When the initial uptake of GeH4 with no inhibitor on bare (100) face of silicon (asymmetric dimers, p(2×2) periodicity) versus noncrystalline SiO2 carrying 4.1 OH groups per square nanometre (precursor at 10 Pa) is calculated with transition-state theory on r2SCAN+rVV10 (no better than guessing on published processes) (remark: this method missed its lab check on sticking probabilities; first steps on ideal surfaces, not a film's selectivity; one patch of a glass that a learned potential made; the reference surface relaxed to a lower form; the slab has a lower form; this approach missed its lab check on selectivity; uptake on bare Si may be too low), the log10 of the uptake rate on bare Si over that on SiO2 (400 °C) is 11.8, the log10 of the uptake rate on bare Si over that on SiO2 (500 °C) is 10.3 and the log10 of the uptake rate on bare Si over that on SiO2 (600 °C) is 8.9.